Computed values

We ran r2SCAN meta-GGA on Li2AgIn (F-43m) and found that its mean Li Bader volume is 3.9 Å³, its mean Ag Bader volume is 30.5 Å³ and its mean In Bader volume is 31.8 Å³.
We ran r2SCAN meta-GGA on CsPN2 (C2/c) and found that its mean Cs Bader volume is 36.1 Å³, its mean P Bader volume is 3.9 Å³ and its mean N Bader volume is 19.6 Å³.
When C6H4Cl2O2S (P2_1/c) is calculated with r2SCAN+rVV10, the splitting of the top two valence bands is 0.00 eV.
When Co2Ra2FrF9 (R3m) is calculated with r2SCAN+U, the V_zz(Fr) is 10.7 ×10²¹ V/m² and the (V_xx − V_yy)/V_zz at the Fr site is 0.00.
When Nb3S (I-42m) is calculated with r2SCAN meta-GGA, the cell volume per atom is 16 A^3/atom.
When SnRhTi2 (P4/mmm) is calculated with r2SCAN meta-GGA, the absolute local spin moment on Ti including SOC is 0.68 μB.
When MnLa2BaN4 (Cmcm) is calculated with r2SCAN meta-GGA, the elastic modulus c11 is 176 GPa, the elastic modulus c12 is 55.2 GPa, the elastic modulus c13 is 62.3 GPa, the elastic modulus c22 is 154 GPa, the elastic modulus c23 is 69.1 GPa and the elastic modulus c33 is 207 GPa.
When Sn3Fe2ZnCu6S12 (I-4) is calculated with HSE06 hybrid DFT, the computed band-gap energy is 1.4 eV.